Mn3B2 (space group P4/mbm) by DFT-HSE06 -> density of states within about 0.2 eV of the Fermi energy 0.430 states/eV per atom, spin polarisation of the electronic states near the Fermi level -6.46 %, maximum atom-resolved spin moment 2.740 μ_B
BeAg2SnTe4 (space group I-42m), Ag-site Pb, 1/8 substitution by SCAN+rVV10 (remark: doubtful: it includes the strain energy of another functional's geometry) -> substitution energy E_sub 0.6 eV
Pd3Cu2Au3 (space group Amm2) by EAM (force field) -> transverse wave speed cT in a polycrystalline solid 1.652 km s⁻¹, ΘD (elastic) 225.7 K
CaNi4Ge6 (space group I-42m), (001) face, 8.7 Å thick film by DFT-PBEsol -> density of states within about 0.2 eV of the Fermi energy 0.459 states/eV per atom
Sc3Se2 (space group Pnma), Sc-site In (site 2 of 3), 1/24 substitution by DFT-r2SCAN -> substitution energy E_sub 1.6 eV
Pd6CuAs (space group C2/m), Cu-site Au, 1/4 substitution by HSEsol -> density of states within about 0.4 eV of the Fermi energy 0.410 states/eV per atom
Mg5Sc6Al (space group Cmmm), Mg-site Zn (next to 6 Mg and 8 Sc), 1/15 substitution by HISS -> density of states within about 0.4 eV of the Fermi energy 0.644 states/eV per atom
Zr6Al2P (space group P31m), neutral Al antisite on the P site, 54-atom simulation cell, with respect to the elemental phases by DFT (LDA) (remark: doubtful: it includes the strain energy of another functional's geometry) -> E_f 3.2 eV
Ag3PSe4 (space group Pmn2_1), (100) face, 7.8 Å thick film by DFT-HSE06 -> theoretical Eg 2.4 eV
B2 WMo, neutral W vacancy, W-rich environment, 32 atoms per supercell by revTPSS (remark: doubtful: it includes the strain energy of another functional's geometry) -> E_f 3.7 eV
RbSnCl3 (space group P21/m), (100) surface, 22.0 Å film by HSEsol -> E_vac − E_CBM 2.4 eV
Sr2Ti2O5 (space group P4/mmm), neutral O vacancy (site 1 of 2), 36-atom simulation cell, with respect to the elemental phases by DFT-r2SCAN -> E_f 5.5 eV